Calculated properties

Calculations on LiScIrSb (F-43m) with WC yield a harmonic average of the effective mass of holes over crystal directions of 0.333 m_0.

Calculations on NaGeP (P6<sub>3</sub>mc) with AM05 yield a harmonic average of the effective mass of holes over crystal directions of 0.431 m_0.

Calculations on Hf<sub>2</sub>SnTiO<sub>8</sub> (Cmm2) with MVS yield a harmonic average of the effective mass of holes over crystal directions of 1.844 m_0.

Calculations on Zr<sub>2</sub>SnS<sub>2</sub>Se<sub>4</sub> (P3m1) with rev-vdW-DF2 (remark: doubtful: the gap is so narrow that the bands may be inverted) yield a harmonic average of the effective mass of holes over crystal directions of 0.271 m_0.

With r²SCAN, we obtain for YSc<sub>2</sub>InN<sub>4</sub> (P-42m) a harmonic average of the effective mass of holes over crystal directions of 2.779 m_0, a highest phonon frequency at q = 0 for the cell used in the calculation of 608.2 cm-1 and an alloy formation enthalpy from the P-43m parent compounds YSc<sub>3</sub>N<sub>4</sub> and YIn<sub>3</sub>N<sub>4</sub> of -2.374 meV/atom.

With GGA-PBEsol, we obtain for ordered Zn<sub>0.8</sub>Cd<sub>0.2</sub>S (I-4m2) a harmonic average of the effective mass of holes over crystal directions of 0.360 m_0, a VRH shear modulus G of 29.87 GPa, a polycrystalline Young's modulus (Hill) of 79.10 GPa, an elastic stiffness coefficient c<sub>11</sub> of 123.0 GPa and an elastic stiffness coefficient c<sub>12</sub> of 37.36 GPa.

With DFT-LDA, we obtain for InAl<sub>2</sub>AsP<sub>2</sub> (P3m1) a harmonic average of the effective mass of holes over crystal directions of 0.248 m_0, a VRH shear modulus G of 40.78 GPa, a polycrystalline Young's modulus (Hill) of 104.1 GPa, an elastic stiffness coefficient c<sub>11</sub> of 139.5 GPa and an elastic stiffness coefficient c<sub>12</sub> of 50.34 GPa.

Calculations on Ac4N2SeO2 (C2/m) with GGA-PBEsol yield a harmonic average of the effective mass of holes over crystal directions of 0.711 m_0 and a highest phonon frequency at q = 0 for the cell used in the calculation of 496.1 cm-1.

With r²SCAN, we obtain for KAg3SnSe4 (P-43m) a harmonic average of the effective mass of holes over crystal directions of 0.788 m_0.

With GGA-PBEsol, we obtain for SrZrF<sub>6</sub> (Fm-3m) (remark: doubtful) a harmonic average of the effective mass of holes over crystal directions of 5.897 m_0.

With BEEF-vdW, we obtain for Sr<sub>2</sub>ZnCdO<sub>2</sub>S<sub>2</sub> (Cm) a harmonic average of the effective mass of holes over crystal directions of 0.570 m_0.

Calculations on ordered Cs<sub>0.5</sub>Rb<sub>0.5</sub>O (C222<sub>1</sub>) with GAM yield a harmonic average of the effective mass of holes over crystal directions of 5.335 m_0.

Calculations on BiGaF<sub>6</sub> (R-3) with DFT-LDA yield a harmonic average of the effective mass of holes over crystal directions of 2.453 m_0.

Calculations on Li2Lu2STe3 (C2) with optB88-vdW (remark: doubtful) yield a harmonic average of the effective mass of holes over crystal directions of 1.780 m_0.

Calculations on ZrSn<sub>2</sub>S<sub>4</sub>Se<sub>2</sub> (Cm) with r2SCAN+D3(BJ) yield a harmonic average of the effective mass of holes over crystal directions of 0.451 m_0.

With BEEF-vdW, we obtain for LiGeP (R3m) (remark: doubtful) a harmonic average of the effective mass of holes over crystal directions of 0.289 m_0.

With AK13, we obtain for AuGaS<sub>2</sub> (R-3m) a harmonic average of the effective mass of holes over crystal directions of 0.673 m_0.

Calculations on FrAgCu<sub>2</sub>TeSe (C2/m) (2 + 2 superlattice) with TASK yield a harmonic average of the effective mass of holes over crystal directions of 0.706 m_0.

With r²SCAN, we obtain for SnPb<sub>2</sub>SiO<sub>8</sub> (Cmmm) (remark: doubtful: the gap is so narrow that the bands may be inverted) a harmonic average of the effective mass of holes over crystal directions of 1.773 m_0.

Calculations on Zn3SnSe4 (I-42m) with AM05 yield a harmonic average of the effective mass of holes over crystal directions of 0.627 m_0.

With r²SCAN, we obtain for BeZn3TeS3 (R3m) a harmonic average of the effective mass of holes over crystal directions of 0.415 m_0.

With GGA-PBEsol, we obtain for Cs<sub>2</sub>SnCl<sub>3</sub>Br (I4mm) a harmonic average of the effective mass of holes over crystal directions of 0.197 m_0.

With mBJ, we obtain for MgCd4SeTe4 (Imm2) a harmonic average of the effective mass of holes over crystal directions of 0.395 m_0.

Calculations on Li<sub>2</sub>BeGeSe<sub>4</sub> (I-4) with r²SCAN yield a harmonic average of the effective mass of holes over crystal directions of 0.482 m_0.